DFT-PBEsol gives the (001) surface of CaMnF6 [Fm-3m] (4.0 Å film) an electron affinity (EA) of 5.77 eV.

DFT-r2SCAN predicts that the (010) surface of γ-CsPbI3 [Pnma] (9.5 Å film) has an electron affinity (EA) of 2.76 eV.

AM05 gives the (100) surface of MgTl2SiSe4 [I-42m] (4.0 Å film) an electron affinity (EA) of 4.56 eV.

DFT (LDA) gives Sr<sub>2</sub>CaP<sub>4</sub> (010) [Fdd2] (t<sub>film</sub> = 12.8 Å) an electron affinity (EA) of 2.63 eV.

DFT-r2SCAN gives the (100) surface of MgZn2WN4 [I-42m] (11.7 Å film) an electron affinity (EA) of 5.28 eV.

HISS predicts that the (110) surface of Rb2TeO2F4 [C2/m] (15.6 Å film) has an electron affinity (EA) of 1.47 eV.

r2SCAN+D3(BJ)-ATM predicts that Ga<sub>4</sub>BNP<sub>4</sub> (010) [Cm] (t<sub>film</sub> = 5.4 Å) has an electron affinity (EA) of 4.92 eV.

DFT-PBEsol predicts that the (111) face of Cs2CeI6 [Fm-3m, #225] (6.8 Å slab) has an electron affinity (EA) of 4.95 eV.

DFT (LDA) gives the (11-20) facet of AgAlSe<sub>2</sub> (silver aluminum selenide) [R-3m] (t<sub>film</sub> = 5.6 Å) an electron affinity (EA) of 4.78 eV.

rev-vdW-DF2 predicts that SrHgPb (11-20) [P6<sub>3</sub>mc] (t<sub>film</sub> = 10.0 Å) has an electron affinity (EA) of 3.47 eV.

DFT-r2SCAN gives the (100) surface of CdZn4S5 [Imm2] (7.7 Å film) an electron affinity (EA) of 3.58 eV.

HSE06+D3(BJ) gives a free-standing 2D crystal of ZrSnSe<sub>4</sub> [Cmc2<sub>1</sub>] (2-layer stack) an electron affinity (EA) of 3.98 eV.

r2SCAN+D3(BJ) gives a free-standing 2D crystal of BSe (boron monoselenide) [R3m] (2-layer stack) an electron affinity (EA) of 3.00 eV.

DFT-r2SCAN predicts that the (110) surface of Cs2NaTiBr6 [Fm-3m] (15.4 Å film) has an electron affinity (EA) of 4.47 eV.

HSE06+D3 gives a sheet of TiS2I2 [C2/m] (3 layers) an electron affinity (EA) of 4.65 eV.

DFT-PBEsol gives KNa<sub>4</sub>I<sub>5</sub> (100) [I4/mmm] (t<sub>film</sub> = 9.3 Å) an electron affinity (EA) of 2.28 eV.

DFT-PBEsol predicts that PrTlTe<sub>2</sub> (11-20) [R-3m] (t<sub>film</sub> = 4.5 Å) has an electron affinity (EA) of 4.38 eV.

DFT-r2SCAN predicts that a two-dimensional structure of ordered GaTe0.25Se0.25S0.5 (remark: doubtful) has an electron affinity (EA) of 3.89 eV.

DFT-r2SCAN gives the (010) surface of CuNiSbS3 [P212121] (7.4 Å film) an electron affinity (EA) of 5.21 eV.

SOGGA predicts that a N atom occupying an O lattice site (1-fold site) in a sheet of CuSO<sub>4</sub> (copper sulfate) (1 out of 16) (remark: not the ground state; doubtful) has an electron affinity (EA) of 7.09 eV.

SCAN+rVV10 predicts that the (010) surface of In2Ga2P3As [Cm] (10.1 Å film) has an electron affinity (EA) of 3.85 eV.

HSEsol predicts that Pb<sub>2</sub>CdS<sub>3</sub> (001) [Immm] (t<sub>film</sub> = 18.2 Å) has an electron affinity (EA) of 3.60 eV.

HISS gives a free-standing 2D crystal of GeC (germanium carbide) [P2/m] (1L) an electron affinity (EA) of 4.19 eV.

rVV10 gives the (11-20) facet of KAsF<sub>6</sub> (potassium hexafluoroarsenate) [R-3m] (t<sub>film</sub> = 15.0 Å) an electron affinity (EA) of 4.19 eV.